adsorbate-free amorphous HfO2, reaction RuCp2 → Ru(C5H5)* + C5H5* (RuCp2 = bis(cyclopentadienyl)ruthenium), 1.19 nm² surface unit cell | r2SCAN+rVV10 (remark: not checked against measurements; one patch of a glass that a learned potential made) | reaction energy (from the separated reactants to the adsorbed products) -0.90 eV
clean TiN(100), reaction [C4H9S]* + GaCl3 → Cl* + [C4H9S]GaCl2 at a full inhibitor layer of butanethiol (bound by BuSH → C4H9S* + ½ H2; 5.6 per nm²), less one molecule per cell,, 1.78 nm² surface unit cell | optB88-vdW//r2SCAN+rVV10 (remark: not checked against measurements; from a constrained structure, not a true saddle; the reference layer relaxed to a lower form; the top may be a constrained point on the way into the layer) | transition-state energy (relative to the separated reactants) -0.07 eV
clean (111) surface of copper, dicarbonyl(cyclopentadienyl)(ethyl)ruthenium adsorbed on a full inhibitor layer of aniline (bound by aniline → C6H6N* + ½ H2; 5.4 per nm²), 1.48 nm² surface unit cell | r2SCAN+rVV10 (remark: not checked against measurements) | molecular adsorption energy (negative if bound) -0.48 eV
Ru(0001)-(1×1)-H with H in fcc sites, reaction HfCp(NMe2)3 → Hf(C5H5)(NMe2)2* + NMe2* (HfCp(NMe2)3 = (cyclopentadienyl)tris(dimethylamido)hafnium), 1.01 nm² surface unit cell, gas-phase pressure of 10 Pa | transition-state theory on r2SCAN+rVV10 (remark: this method missed its lab check on sticking probabilities; a lower, reacted state exists; an approximate top, which may be no true saddle; another reaction may be faster; crowded by its periodic images; with estimated vibrations) | log10 of the rate constant of the reaction from the adsorbed state in s⁻¹ (250 °C) -0.6
amorphous Si3N4 bearing 4.3 fluorine atoms and 4.3 NH groups per square nanometer, reaction N-H* + Ru(PhEt)(Et-chd) → N-Ru(Et-chd)(PhEt·H)* (Ru(PhEt)(Et-chd) = (1-ethyl-1,4-cyclohexadiene)(ethylbenzene)ruthenium), 1.16 nm² surface unit cell | r2SCAN+rVV10 (remark: not checked against measurements; its edge-sharing tetrahedra may be unusually reactive; one patch of a glass that a learned potential made; the slab has a lower form) | reaction energy (from the separated reactants to the adsorbed products, with the surface annealed) -0.09 eV
hydroxylated wurtzite ZnO(0001), with 5.6 bridging OH per nm², MoCl5 adsorbed on a full inhibitor layer of (dimethylamino)trimethylsilane (bound by SiMe3(NMe2) + H* → SiC3H9* + C2H7N; 2.8 per nm²), 1.44 nm² cell | optB88-vdW//r2SCAN+rVV10 (remark: not checked against measurements; the polar slab has an unscreened field) | molecular adsorption energy (negative if bound) -0.61 eV
clean (0001) surface of cobalt, tricarbonyl(1,3-cyclohexadiene)ruthenium adsorbed, 0.84 nm² surface unit cell | RPBE//r2SCAN+rVV10 (remark: not checked against measurements) | molecular adsorption energy (negative if bound) 0.02 eV
Si-H-terminated α-cristobalite SiO2(101) (4.9 groups/nm²), reaction Mo(PhEt)2 → Mo(PhEt)* + PhEt (Mo(PhEt)2 = bis(ethylbenzene)molybdenum), 1.63 nm² surface unit cell | r2SCAN+rVV10 (remark: not checked against measurements) | reaction energy (from the separated reactants to the separated products) 1.67 eV
Si(100)-(2×1), with one NH2 and one H on each dimer, and every NH2 on the same side of the row, tetrakis(ethylmethylamido)hafnium adsorbed, 1.18 nm² cell | transition-state theory on HSE06-D3(BJ)//r2SCAN+rVV10 (remark: not checked against measurements; crowded by its periodic images) | Arrhenius activation energy of molecular desorption (250 °C) 0.94 eV | log10 of the rate constant of molecular desorption in s⁻¹ (150 °C) 10.0 | log10 of the rate constant of molecular desorption in s⁻¹ (250 °C) 12.1
amorphous InGaZnO4 surface with an OH density of 6.9 nm⁻², tetrakis(ethylmethylamido)hafnium adsorbed, 2.33 nm² surface unit cell | r2SCAN+rVV10 (remark: includes a rearrangement of the surface; one patch of a glass that a learned potential made; the adsorbed molecule has a nearly broken bond; the slab has a lower form) | shortest distance from the molecule's Hf to the surface's O 2.04 Å | shortest distance from the molecule's N to the surface's Ga 1.94 Å | shortest distance from the molecule's N to the surface's H 1.72 Å | elongation of the molecule's most stretched Hf-N bond on adsorption 21 % | net Bader charge of the adsorbed molecule 0.17 e
clean (110) surface of tungsten, tris(cyclopentadienyl)lanthanum adsorbed on a full inhibitor layer of aniline (bound by aniline → C6H6N* + ½ H2; 2.7 per nm²), less one molecule per cell,, 1.48 nm² surface unit cell, gas-phase pressure of 10 Pa | transition-state theory on rev-vdW-DF2//r2SCAN+rVV10 (remark: not checked against measurements; with estimated vibrations) | log10 of the equilibrium fractional coverage by the intact molecule, ignoring reactions (250 °C) 0.0
Mo(110)(2×1)-O with O at θ = 0.5 in threefold hollows compared to a-SiO2 with 4.1 OH per nm², initial uptake of bis(cyclopentadienyl)ruthenium with no inhibitor, 10 Pa precursor partial pressure | transition-state theory on r2SCAN+rVV10 (no better than guessing on published processes) (remark: this method missed its lab check on sticking probabilities; first steps on ideal surfaces, not a film's selectivity; one patch of a glass that a learned potential made; the slab has a lower form; this approach missed its lab check on selectivity; uptake on O-covered Mo may be too high) | log10 of the uptake rate on O-covered Mo over that on SiO2 (150 °C) 15.5 | log10 of the uptake rate on O-covered Mo over that on SiO2 (250 °C) 11.7 | log10 of the uptake rate on O-covered Mo over that on SiO2 (350 °C) 9.2